Simulation summary

formula & space group & case & functional & remark & result & observed \\
\hline
titanium dichloride & Fmm2 & under biaxial strain of +1% in the (010) plane, other dimensions fixed & OFR2 & doubtful & CBM effective mass 1.26 m_0 & - \\
C$_{16}$H$_{6}$N$_{4}$O$_{4}$ & P2$_{1}$ & P = 6 GPa & rVV10 & - & min. optical phonon freq. at Γ (imag. as negative) 47.58 1/cm & - \\
bismuth oxide bromide & - & atomically thin sheet & r2SCAN meta-GGA & - & conduction band minimum below the vacuum level 4.75 eV & - \\
Rb$_{4}$Ta$_{3}$NbO$_{12}$ & Im$\bar{3}$m & - & SevenNet-0 (machine-learned potential) & without LO-TO splitting & top zone-centre optical mode 811 1/cm & - \\
Ag$_{13}$In$_{3}$ & Amm2 & -1% [100] uniaxial strain & MACE-MPA-0 (machine-learned potential) & - & E$_{strain}$ 0.173 meV/atom; stress along the uniaxial loading direction (positive for tension) -0.284 GPa & - \\
SbGaO$_{3}$ & Pnma & in the unit cell of SbInO$_{3}$ & HSE06+BSE & - & optical reflectance for 589 nm light 19.45 %; real refractive index (589 nm) 2.578 & - \\
NbNiSi$_{3}$ & Cmmm & - & HSE06 hybrid DFT & - & average volume per atom 14.1 A^3/atom & - \\
LaHg$_{2}$Tl & Fm$\bar{3}$m & - & DFT-LDA & - & formation enthalpy -0.51 eV per atom & - \\
Mg2In6N & Fm-3m & - & r2SCAN meta-GGA & - & average volume per atom 23.3 A^3/atom & - \\
C3Br3N3 & C2/c & - & HSE06+D3(BJ) & - & computed direct gap E$_{g}$,dir 4.809 eV; orientationally averaged effective hole mass (harmonic average) 3.575 m_0; Hill-averaged shear modulus G$_{H}$ 5.78 GPa; Hill-averaged Young's modulus 14.85 GPa; ν$_{H}$ 0.285 & - \\
Nb$_{2}$Co$_{3}$Ge & P6$_{3}$/mmc & - & HSE06 hybrid DFT & doubtful: it includes the strain energy of another functional's geometry & formation enthalpy 0.03 eV per atom & - \\
C10Br8 & P21/c & - & r2SCAN+D3(BJ)-ATM & - & CBM effective mass 1.66 m_0 & - \\
PtCoCu$_{2}$Al$_{6}$ & P3m1 & - & r2SCAN meta-GGA & - & average volume per atom 14.6 A^3/atom & - \\
Hf$_{2}$VCr$_{2}$N$_{5}$ & R3m & - & PBEsol+DMFT & - & computed bandgap energy 0.00 eV & - \\
YGe & P6$_{3}$/mmc & initial structure: wurtzite & r2SCAN meta-GGA & - & formation enthalpy -0.43 eV per atom & - \\
Gd$_{6}$GeTe$_{3}$Se$_{2}$ & C2/m & - & MACE-MPA-0 (machine-learned potential) & not the ground state & Hill-averaged shear modulus G$_{H}$ 33.61 GPa; Hill-averaged Young's modulus 84.54 GPa; ν$_{H}$ 0.258; longitudinal acoustic velocity (polycrystalline average) 3.656 km s⁻¹; polycrystalline shear wave velocity 2.090 km s⁻¹; θ$_{D}$^el 227.7 K & - \\
KNaBeGeI$_{6}$ & R3 & - & DFT (PBEsol) & doubtful & CBM effective mass 0.89 m_0 & - \\
Ni$_{2}$CuIn & Fm$\bar{3}$m & - & DFT (PBEsol) & doubtful: the cell is unstable against strain in DFT & C$_{11}$ 149.3 GPa; C$_{12}$ 172.4 GPa; C$_{44}$ 97.20 GPa & - \\
Al8N2P4SbAs & Amm2 & -1.5% uniaxial strain along [001] & HSE06 hybrid DFT & - & DOS within ~0.4 eV of E$_{F}$ 0.026 states/eV per atom & - \\
In7NAs6 & R3m & - & PET-OMat-S (machine-learned potential) & - & average volume per atom 27.6 A^3/atom & - \\
CsMg2Cd2As3 & Pmmm & - & SCAN0 & - & computed direct gap E$_{g}$,dir 2.066 eV & - \\
WMoRuNi & Pmm2 & +0.8% [010] uniaxial strain & r2SCAN meta-GGA & - & average volume per atom 14.0 A^3/atom & - \\
GaIn$_{4}$AsSb$_{4}$ & R3m & +1.5% [0001] uniaxial strain & revTPSS & - & DOS within ~0.2 eV of E$_{F}$ 0.069 states/eV per atom & - \\
HfTaNbN3 & P3m1 & - & PET-OMat-S (machine-learned potential) & without LO-TO splitting & top zone-centre optical mode 531 1/cm & - \\
LiAg$_{2}$TaSe$_{4}$ & I$\bar{4}$ & - & r2SCAN meta-GGA & - & average volume per atom 26.0 A^3/atom & - \\
Ir5Cu & P4/mmm & - & PET-OMAD-S (machine-learned potential) & - & average volume per atom 13.7 A^3/atom & - \\
Ti$_{2}$Br$_{5}$Cl & Amm2 & in the unit cell of Zr$_{2}$Br$_{5}$Cl & PBEsol+SOC & - & total magnetic moment per atom 0.12 μB per atom & - \\
VCo$_{6}$Ge & P4/mmm & biaxially strained by -1% in the (001) plane & PET-OMat-S (machine-learned potential) & - & E$_{strain}$ 1.429 meV/atom; mean biaxial stress (tension positive) -2.063 GPa & - \\
Ti$_{2}$PdNiSi$_{4}$ & Pm & -3.6% [010] uniaxial strain & BEEF-vdW & - & DOS within ~0.2 eV of E$_{F}$ 0.445 states/eV per atom; E$_{strain}$ 1.554 meV/atom; stress along the uniaxial loading direction (positive for tension) -0.965 GPa & - \\
montroydite (mercury(II) oxide) & Pnma & +0.75% [100] uniaxial strain & r2SCAN+D3(BJ) & - & longest O bond length in the first coordination shell 2.064 Å; average strain perpendicular to the loading direction -0.347 % & - \\
antimony(III) telluride & Fmm2 & - & TASK & - & orientationally averaged effective hole mass (harmonic average) 0.178 m_0 & Sb2Te3 (trigonal, R-3m): hole mass 0.34 m_e (density-of-states) \\
anti-La2O3-type magnesium nitride & - & biaxially strained by -1.5% in the (11$\bar{2}$0) plane & mBJ & - & orientationally averaged effective hole mass (harmonic average) 0.627 m_0 & - \\